* BaHOI (P63mc): SevenNet-0 (machine-learned potential) wavenumber of the lowest-lying optical phonon at the Brillouin zone centre (negative if imaginary) 22.52 cm⁻¹
* niobium silver silicide (NbAgSi2) (P4/nmm): PBEsol wavenumber of the lowest-lying optical phonon at the Brillouin zone centre (negative if imaginary) 36.05 cm⁻¹